Simulation summary

We ran DFT (r2SCAN) on an In atom (bonded to 6 O; to 5 O without the defect; 3.64 Å from the defect) at interstitial H (charge +1; as a hydroxyl; nearest metals Zn at 2.3 Å, Zn at 2.3 Å, Zn at 2.5 Å, In at 2.6 Å and Ga at 2.9 Å) in amorphous-phase InGaZnO4 (remark: such values missed their lab check, which had only other elements; a learned potential made the glass) and found that its quadrupole coupling constant C_Q of ¹¹⁵In is 416 MHz and its EFG asymmetry parameter η is 0.55.